Simulation summary

BaSrAlTaO6 (F-43m, #216) by vdW-DF-C09 -> ΔH_f -3.40 eV per atom
Zr2TiCo6Sn3 (Immm, #71) by r2SCAN+rVV10 -> density of states within about 0.4 eV of the Fermi energy 0.271 states/eV per atom, spin polarisation near the Fermi level 50.43 %, maximum local spin moment 1.254 Bohr magnetons
SnSi2 (I41/amd, #141), -0.8% isotropic strain within the (110) plane by r2SCAN+SOC (remark: doubtful: the gap is so narrow that the bands may be crossed or inverted) -> calculated lowest direct band-gap energy E_dir 0.079 eV
Ta2NbSi (Ama2, #40), +0.5% isotropic strain within the (010) plane by HSE03+SOC -> density of states within about 0.2 eV of the Fermi energy 0.860 states/eV per atom, strain energy E_s 0.733 meV atom⁻¹, mean in-plane stress σ_∥ (positive = tensile) 1.467 GPa
MgBeO2 (Pmc21, #26) by r2SCAN -> maximum phonon frequency at Γ (simulation cell) 840.8 cm⁻¹, ΔE_mix vs. P63mc BeO and P63mc MgO 80.22 meV atom⁻¹
InBiS3 (C2/m, #12) by r2SCAN+D3(BJ) -> cell volume per atom 25.1 Å3/atom
BeMg3S4 (Cm, #8) by WC (remark: doubtful: it includes the strain energy of another functional's geometry) -> ΔH_f -1.30 eV per atom
PbGeSi2O8 (Immm, #71) by PBEsol (remark: without LO-TO splitting) -> highest-frequency Γ mode without LO–TO splitting 849 cm⁻¹
MgYScAl (F-43m, #216) by r2SCAN -> cell volume per atom 22.8 Å3/atom
Nb6CN5 (R32, #155) by r2SCAN+rVV10 -> density of states within about 0.4 eV of the Fermi energy 0.318 states/eV per atom
Li2Ga2Se3Te (C2, #5), -2% isotropic strain within the (010) plane by PET-OMat-S (machine-learned potential) -> strain energy E_s 3.387 meV atom⁻¹, mean in-plane stress σ_∥ (positive = tensile) -1.088 GPa
Rb2PdF2I2 (Pmm2, #25) by TM (remark: doubtful) -> hole effective mass (harmonic mean over directions) 1.207 m0